DFT results

r2SCAN gives PbSi7 (Cm) an average of the 4 shortest interatomic distances from the Pb site of 2.598 angstrom. PBEsol gives PbBiF5 (C2/c) an average of the 4 shortest interatomic distances from the Pb site of 2.366 angstrom.